V_O in a-InGaZnO₄ (cooling rate 270 K/ps), 168-atom sample no. 5, Fermi level at the conduction band minimum, against ½O2 / HSE06 (remark: a learned potential made the glass; not checked against measurements) / formation energy at the most stable site (charge 0) 2.07 eV
asymmetric 40.5° grain boundary (5 -14 3)/(-5 -13 6) (Σ23) in CsCl-type RhAl / LAK + Landauer transport (remark: the same calculation in r2SCAN missed its lab check on pure metals' clean boundaries; a form of nearly equal energy has another resistance) / specific resistance 3.75 fΩ m² / mean electron reflection probability (incident from the (5 -14 3) grain) 62.0 % / mean electron reflection probability (incident from the (-5 -13 6) grain) 60.7 % / Landauer conductance per area 0.1636 ×10¹⁵ S/m²
TiN/AlN/TiN stack in short circuit ((0001)-oriented wurtzite film, Ti-terminated (111) electrodes), 8 cation planes thick, rock-salt TiN strained to fit the film, abrupt single-domain model / TASK on r2SCAN+rVV10 geometries (remark: the same calculation in HSE06 missed its lab check; sensitive to spin) / electron barrier (interface that the polarization points away from) 2.73 eV / electron barrier (interface that the polarization points toward) 3.25 eV / hole barrier (interface that the polarization points away from) 3.29 eV / hole barrier (interface that the polarization points toward) 2.77 eV
SiH2CH3 adsorbed on Si-terminated Mo5Si3(110) / rev-vdW-DF2 (remark: this method missed its lab check) / formation energy (against CH4(g), SiH4(g) and H2(g)) -1.16 eV
Si4O5N2 on Si(001), Si dangling bond (backed by three Si, a model of the Pb1 centre) with P in place of the Si near the interface, 1.1 Å into the Si from interface 2 / HSE06 (remark: one site in one model; this method missed its lab check) / isotropic P-31 hyperfine coupling of the atom with the most spin (charge state +1) 122.4 MHz
amorphous InGaZnO_x (In/Ga/Zn molar ratio 1/2/1), In atom (neighbours O at 2.05, 2.09, 2.13, 2.19, 2.23 and 2.59 Å; nearest metal Ga at 2.79 Å; 4.06 Å from the defect) at interstitial H (charge 0; as H on metal; nearest metals Zn at 1.7 Å, Ga at 2.3 Å, Ga at 2.6 Å, Ga at 2.9 Å and Ga at 3.0 Å) / LAK on r2SCAN geometries (remark: a learned potential made the glass; this form is never the stable one in HSE06) / net s spin on the atom (in its PAW sphere) -0.001 electrons / net p spin on the atom (in its PAW sphere) 0.000 electrons / net d spin on the atom (in its PAW sphere) 0.001 electrons
Rh (Fm-3m), Pb on Rh's site at the top of the slip by 1/6[11-2] on (111) / PBEsol on r2SCAN geometries (remark: not checked against measurements) / segregation energy (on the site nearest the fault plane, negative if bound) -0.266 eV
unsupported ultrathin film of alpha-phase Al₂O₃ (corundum, R3̄c) consisting of 4 cation layers parallel to (101̄0), indexed on a 4.8 × 4.8 × 13.0 Å cell, bare / r2SCAN+rVV10 (remark: not checked against measurements; the film left that phase as it relaxed, and what it became depends on the search) / spacing between cation layers 1 and 2 (counted from the surface, mean of both faces) 1.318 Å / spacing between cation layers 2 and 3 (counted from the surface, mean of both faces) 1.698 Å
5-fold site on the GaF₃(011̄2) surface, reaction Ga* + 3 F* + 2 SiI4(g) → Ga vacancy + GaFI2(g) + 2 SiFI3(g) at a top Ga atom (originally bonded to 5 F), 2.01 nm² cell / rev-vdW-DF2//r2SCAN+rVV10 (remark: r2SCAN+rVV10 missed its lab check on which materials etch) / overall reaction energy per atom removed 1.54 eV
the gas-phase oxidative addition Rh(CH2CHCH2)(CO)2 + H2 → RhH2(CH2CHCH2)(CO)2 / CCSD(T)//ωB97X-D3(BJ) (remark: the same calculation in ωB97M-V missed its lab check on activation energies; its basis overbinds saddles with such heavy atoms, so the barrier is probably too low) / transition-state enthalpy at 298 K (relative to the separated reactants, singlet path, step 2 of 2) 42.3 kJ/mol
2H-MoTe₂ (space group P63/mmc) doped with 1.6×10²¹ cm⁻³ tantalum occupying 12.5% of the molybdenum sites, bulk layered crystal, periodic array of neutral dopants, at the undoped r2SCAN+rVV10 lattice, no spin-orbit coupling / LAK on r2SCAN+rVV10 geometries (remark: not checked against measurements) / shift of the valence band edge on doping (aligned at the host's cores) 0.141 eV / spectral weight kept by the valence band edge 92 % / share of the valence band edge on Ta 7.5 % / spin splitting of the valence band edge (minority minus majority) 0.049 eV / shift of the conduction band edge on doping (aligned at the host's cores) 0.089 eV / spectral weight kept by the conduction band edge 92 %
the reaction Al(CH3)Cl* → AlCl* + CH3* on Co(0001) / r2SCAN+rVV10//rev-vdW-DF2 (remark: the same calculation in rev-vdW-DF2 missed its lab check; no saddle, as the path falls straight to the products) / energy of the proposed path's top above the adsorbed reactant 0.28 eV